First-principles data

In3GaSb4 (space group P-43m) by r2SCAN+rVV10 -> number of 5s electrons per indium atom in filled states 1.1, normalized first moment of the occupied In 5s projected density of states about the VBM -5.98 eV, number of 5p electrons per indium atom in filled states 1.9, number of 4s electrons per gallium atom in filled states 1.2, normalized first moment of the occupied Ga 4s projected density of states about the VBM -6.91 eV, number of 4p electrons per gallium atom in filled states 2.0
Ca<sub>6</sub>N<sub>3</sub>HBr<sub>2</sub> (space group #164) by r2SCAN -> number of 2p electrons per nitrogen atom in filled states 4.9, normalized first moment of the occupied N 2p projected density of states about the VBM -0.38 eV, number of 1s electrons per hydrogen atom in filled states 1.6, normalized first moment of the occupied H 1s projected density of states about the VBM -3.00 eV, number of 4p electrons per bromine atom in filled states 5.7, normalized first moment of the occupied Br 4p projected density of states about the VBM -3.91 eV